Simulation summary

rutile-phase TiO2 containing 1 Al and 1 Ta in place of Ti atoms per 8 formula units, most stable configuration found, (110)-oriented film, -2% in-plane biaxial strain, Cm symmetry
functional: r²SCAN+rVV10
remark: not checked against measurements; for one orientation of the dopants
maximum oxygen offset with respect to its site in the ideal structure: 0.07 Å